DFT results

## B2Li4MgSc2 (P-6m2)
r2SCAN results
bulk elastic modulus: 36 GPa